Relaxed structures from a DFT study of B on Ga's site next to interstitial Be in GaN (P63mc)

They can include metastable forms, forms that only their symmetry keeps from distorting, and reference structures, such as a clean host or a free molecule. Many lattices were held, and may come from another functional. Learned potentials proposed many of the starting structures, and made any amorphous part.

A supercell with the defect (1 B, 1 Be, 35 Ga and 36 N atoms, charge +2), relaxed in r2SCAN:
73
Lattice="-7.9599 2.7574 5.1846 7.9599 -2.7574 5.1846 4.7759 8.2721 5.1846" pbc="T T T"
N -0.006 1.833 1.947
Ga -1.593 0.927 2.588
Ga 1.587 0.928 2.59
N 6.355 -1.852 4.535
N -1.591 0.941 4.536
N 1.61 0.884 4.543
N 0.011 3.683 4.534
N 3.186 3.66 4.542
N 4.755 0.846 4.57
N -3.134 3.734 4.567
Ga 1.591 4.619 5.143
Ga 3.145 7.34 5.142
Ga 4.764 -1.003 5.233
Ga 0.01 1.839 5.18
Ga 3.187 1.823 5.195
Ga 6.358 1.798 5.187
Ga -3.163 1.871 5.19
Ga -1.522 4.639 5.231
Ga 4.762 4.596 5.172
N -0.127 7.427 6.998
N -0.005 1.844 7.129
N 3.182 1.846 7.143
N -4.768 4.568 7.14
N 1.573 4.622 7.106
N 4.771 4.605 7.142
N 3.142 7.361 7.105
N 4.767 -0.912 7.168
N -3.199 1.822 7.167
N 6.367 1.851 7.165
N -1.599 4.599 7.167
N 6.349 7.346 7.155
N 8.012 4.559 7.299
Ga 6.317 3.673 7.722
Ga 1.548 6.456 7.705
Ga 7.934 6.471 7.729
Ga -1.582 0.915 7.772
Ga 1.588 0.94 7.781
Ga 4.769 0.932 7.797
Ga 7.966 0.909 7.77
Ga -3.186 3.664 7.8
Ga -0.001 3.674 7.771
Ga 3.164 3.684 7.753
Ga -4.768 6.391 7.775
Ga -1.633 6.418 7.811
Ga 4.736 6.446 7.759
Ga -0.004 9.238 7.816
Be 8.212 4.436 9.083
N 9.568 3.658 9.58
N 1.602 0.921 9.734
N -0.003 3.662 9.72
N 3.232 3.676 9.705
N 1.569 6.442 9.688
N 4.766 6.439 9.704
N -3.187 9.191 9.733
N -1.583 6.425 9.765
N 0.007 9.186 9.771
N 6.655 3.879 9.913
N 7.919 6.084 9.914
Ga 1.599 4.571 10.306
Ga 3.179 7.377 10.311
Ga -0.004 1.824 10.364
Ga 3.197 1.839 10.375
Ga 4.757 4.638 10.387
Ga 0.01 7.343 10.388
Ga 6.32 7.348 10.391
Ga -1.606 10.119 10.369
B 7.493 4.865 10.778
N 1.609 4.522 12.25
N 4.764 4.593 12.327
N 3.25 7.369 12.253
N 6.377 7.37 12.329
Ga 1.801 6.307 12.83
Ga 4.805 6.438 12.968

A supercell with the defect (1 B, 1 Be, 35 Ga and 36 N atoms, charge +2), relaxed in HSE06:
73
Lattice="-7.9599 2.7574 5.1846 7.9599 -2.7574 5.1846 4.7759 8.2721 5.1846" pbc="T T T"
N -0.005 1.833 1.949
Ga -1.593 0.926 2.588
Ga 1.587 0.928 2.59
N 6.356 -1.852 4.536
N -1.59 0.94 4.537
N 1.61 0.882 4.544
N 0.011 3.683 4.534
N 3.186 3.659 4.542
N 4.755 0.845 4.57
N -3.133 3.734 4.568
Ga 1.59 4.619 5.141
Ga 3.144 7.341 5.141
Ga 4.767 -1.003 5.235
Ga 0.01 1.839 5.18
Ga 3.186 1.822 5.195
Ga 6.359 1.797 5.184
Ga -3.162 1.871 5.188
Ga -1.52 4.637 5.233
Ga 4.76 4.596 5.17
N -0.128 7.428 7.004
N -0.005 1.844 7.13
N 3.182 1.846 7.144
N -4.769 4.568 7.14
N 1.574 4.621 7.107
N 4.772 4.605 7.143
N 3.144 7.36 7.105
N 4.768 -0.912 7.17
N -3.199 1.821 7.167
N 6.368 1.851 7.164
N -1.599 4.598 7.169
N 6.351 7.345 7.155
N 8.009 4.56 7.301
Ga 6.32 3.673 7.707
Ga 1.554 6.453 7.705
Ga 7.935 6.468 7.716
Ga -1.583 0.914 7.773
Ga 1.588 0.94 7.781
Ga 4.77 0.933 7.797
Ga 7.967 0.91 7.769
Ga -3.187 3.663 7.799
Ga -0.001 3.673 7.771
Ga 3.165 3.684 7.753
Ga -4.77 6.391 7.773
Ga -1.635 6.417 7.807
Ga 4.738 6.446 7.758
Ga -0.005 9.24 7.812
Be 8.203 4.441 9.09
N 9.569 3.658 9.58
N 1.603 0.921 9.735
N -0.002 3.662 9.72
N 3.233 3.677 9.706
N 1.57 6.442 9.688
N 4.765 6.44 9.705
N -3.187 9.191 9.733
N -1.585 6.425 9.764
N 0.007 9.188 9.769
N 6.66 3.881 9.92
N 7.92 6.078 9.92
Ga 1.598 4.571 10.308
Ga 3.179 7.378 10.313
Ga -0.003 1.825 10.365
Ga 3.198 1.84 10.374
Ga 4.755 4.642 10.388
Ga 0.009 7.343 10.373
Ga 6.316 7.348 10.393
Ga -1.607 10.119 10.367
B 7.492 4.866 10.782
N 1.61 4.526 12.252
N 4.763 4.594 12.328
N 3.246 7.366 12.256
N 6.375 7.37 12.33
Ga 1.796 6.31 12.834
Ga 4.803 6.439 12.968

A supercell with the defect (1 B, 1 Be, 35 Ga and 36 N atoms, charge +2), relaxed in PBEsol:
73
Lattice="-7.9599 2.7574 5.1846 7.9599 -2.7574 5.1846 4.7759 8.2721 5.1846" pbc="T T T"
N -0.006 1.834 1.948
Ga -1.593 0.928 2.588
Ga 1.587 0.929 2.591
N 6.355 -1.851 4.536
N -1.591 0.941 4.536
N 1.61 0.884 4.543
N 0.011 3.682 4.534
N 3.186 3.66 4.541
N 4.756 0.847 4.57
N -3.134 3.733 4.567
Ga 1.59 4.618 5.144
Ga 3.144 7.341 5.143
Ga 4.763 -1.003 5.232
Ga 0.01 1.838 5.182
Ga 3.187 1.822 5.196
Ga 6.359 1.798 5.186
Ga -3.163 1.87 5.19
Ga -1.523 4.638 5.23
Ga 4.761 4.596 5.17
N -0.124 7.426 7.003
N -0.006 1.843 7.13
N 3.181 1.846 7.143
N -4.768 4.568 7.14
N 1.573 4.621 7.107
N 4.769 4.606 7.141
N 3.143 7.361 7.105
N 4.768 -0.912 7.168
N -3.199 1.822 7.167
N 6.367 1.85 7.165
N -1.599 4.598 7.167
N 6.348 7.348 7.154
N 8.01 4.56 7.291
Ga 6.317 3.673 7.715
Ga 1.551 6.454 7.708
Ga 7.933 6.472 7.724
Ga -1.583 0.915 7.774
Ga 1.587 0.94 7.782
Ga 4.768 0.932 7.798
Ga 7.966 0.91 7.771
Ga -3.186 3.665 7.8
Ga -0.001 3.673 7.771
Ga 3.164 3.684 7.754
Ga -4.767 6.391 7.775
Ga -1.632 6.417 7.81
Ga 4.737 6.447 7.758
Ga -0.003 9.238 7.815
Be 8.2 4.441 9.077
N 9.567 3.658 9.585
N 1.602 0.921 9.734
N -0.002 3.662 9.72
N 3.233 3.676 9.705
N 1.571 6.442 9.689
N 4.766 6.44 9.704
N -3.187 9.191 9.732
N -1.584 6.424 9.764
N 0.007 9.188 9.77
N 6.656 3.878 9.913
N 7.92 6.084 9.914
Ga 1.599 4.571 10.308
Ga 3.179 7.377 10.313
Ga -0.004 1.824 10.365
Ga 3.197 1.839 10.375
Ga 4.757 4.64 10.387
Ga 0.01 7.342 10.383
Ga 6.318 7.348 10.392
Ga -1.607 10.119 10.368
B 7.496 4.862 10.777
N 1.609 4.522 12.251
N 4.765 4.593 12.327
N 3.249 7.368 12.255
N 6.378 7.369 12.329
Ga 1.802 6.307 12.835
Ga 4.806 6.438 12.969

A supercell with the defect (1 B, 1 Be, 35 Ga and 36 N atoms, charge +2), relaxed in RPBE:
73
Lattice="-7.9599 2.7574 5.1846 7.9599 -2.7574 5.1846 4.7759 8.2721 5.1846" pbc="T T T"
N -0.006 1.834 1.948
Ga -1.593 0.928 2.588
Ga 1.587 0.93 2.59
N 6.355 -1.85 4.536
N -1.591 0.942 4.537
N 1.612 0.882 4.542
N 0.011 3.681 4.534
N 3.185 3.662 4.542
N 4.755 0.846 4.571
N -3.133 3.735 4.567
Ga 1.588 4.622 5.144
Ga 3.14 7.342 5.143
Ga 4.76 -1.004 5.23
Ga 0.011 1.837 5.181
Ga 3.187 1.824 5.195
Ga 6.358 1.797 5.188
Ga -3.164 1.872 5.192
Ga -1.522 4.641 5.228
Ga 4.762 4.596 5.171
N -0.119 7.423 6.995
N -0.006 1.843 7.13
N 3.181 1.847 7.143
N -4.768 4.567 7.139
N 1.572 4.622 7.107
N 4.769 4.607 7.142
N 3.14 7.362 7.105
N 4.766 -0.912 7.167
N -3.199 1.822 7.169
N 6.367 1.85 7.166
N -1.599 4.599 7.166
N 6.347 7.347 7.155
N 8.012 4.559 7.295
Ga 6.314 3.672 7.725
Ga 1.546 6.456 7.706
Ga 7.932 6.475 7.733
Ga -1.583 0.915 7.774
Ga 1.588 0.939 7.781
Ga 4.767 0.931 7.797
Ga 7.966 0.91 7.771
Ga -3.185 3.665 7.801
Ga -0.001 3.673 7.77
Ga 3.163 3.685 7.752
Ga -4.766 6.39 7.774
Ga -1.629 6.418 7.813
Ga 4.734 6.448 7.757
Ga -0.002 9.234 7.818
Be 8.198 4.443 9.073
N 9.554 3.666 9.592
N 1.603 0.921 9.734
N -0.002 3.662 9.72
N 3.235 3.675 9.704
N 1.569 6.443 9.688
N 4.767 6.438 9.703
N -3.19 9.192 9.733
N -1.582 6.425 9.767
N 0.007 9.185 9.773
N 6.661 3.877 9.909
N 7.923 6.08 9.909
Ga 1.601 4.572 10.305
Ga 3.178 7.376 10.31
Ga -0.004 1.824 10.365
Ga 3.197 1.839 10.374
Ga 4.762 4.637 10.384
Ga 0.01 7.342 10.394
Ga 6.323 7.345 10.389
Ga -1.607 10.118 10.369
B 7.503 4.859 10.772
N 1.609 4.521 12.25
N 4.767 4.592 12.326
N 3.251 7.369 12.254
N 6.381 7.368 12.328
Ga 1.804 6.306 12.836
Ga 4.807 6.437 12.968
